Computed values

* BiIn$_2$ [P6$_3$/mmc]: r2SCAN total magnetic moment per atom 0.00 μB/atom
* AlSiO$_3$ [P$\bar{3}$1m]: r2SCAN total magnetic moment per atom 0.00 μB/atom
* AuIn7Nb8F48 [R-3]: HSE06 theoretical energy band gap 3.54 eV
* InCa$_2$N [Cmcm]: r2SCAN+rVV10 ΔH$_f$ -0.87 eV atom⁻¹
* PtZnSn [F-43m]: r2SCAN total magnetic moment per atom 0.00 μB/atom
* ZnSbO$_2$Cl [P2$_1$/m]: r2SCAN+rVV10 cell volume per atom 16.2 A^3/atom
* Na$_3$B$_5$O$_8$S [P2$_1$/c], H$_\text{i}$ defect: derived from HSE06, and from the study of a defect (r2SCAN, against HSE06's band edges) H⁺ formation energy at the hydrogen donor level 1.69 eV
* PbRu [P2$_1$3]: r2SCAN (remark: the magnetic order is undecided) site magnetic moment (max.) 0.13 μ_B, volume magnetization μ$_{0M}$ 0.04 T, energy advantage of parallel spin alignment over the best alternative arrangement 0.0 meV per magnetic atom
* Mg$_6$Se$_5$S(131) slab [C2/m]: r2SCAN valence band maximum below the vacuum level 5.59 eV
* BaRh6B4 [P6/mmm], (10-10) surface: r2SCAN surface energy σ 1.48 J/m^2
* Tl2HgTe2 [Pbam]: r2SCANh theoretical minimum direct band gap 1.24 eV, density ρ 7.72 g/cm3, energy relative to competing phases 42 meV/atom
* MoW$_3$(110) slab [Fm$\bar{3}$m]: r2SCAN adsorption energy E$_{ads}$ of F at the r2SCAN level -1.273 eV
* LiInTeS [I212121]: HSE06 theoretical energy band gap 2.48 eV
* Sc$_2$CaSe$_4$ [Fd$\bar{3}$m]: r2SCAN+rVV10 density ρ 3.90 g/cm3, energy relative to competing phases 105 meV/atom, cohesion energy 5.04 eV atom⁻¹
* Sc3MgCd4 [I4/mmm]: r2SCAN density ρ 5.92 g/cm3, energy relative to competing phases -1 meV/atom, cohesion energy 2.56 eV atom⁻¹, density of states at the Fermi energy 0.43 per eV per atom
* Cu$_2$PdTi [Pmmn]: r2SCAN compression modulus 167 GPa